{"compound": "gas-phase reaction Y(allyl)3 → Y(allyl)2 + allyl", "method": "PBE0-D3(BJ)", "shortest Y-C separation between the reactant's central atom and its leaving ligand [Å]": 2.495, "d_max(Y-C) to the leaving ligand in the reactant [Å]": 2.597, "total Wiberg-Mayer bond index to the leaving ligand": 0.94, "QTAIM charge of the leaving ligand in the reactant [e]": -0.65, "D_e to unrelaxed fragments [kJ/mol]": 335}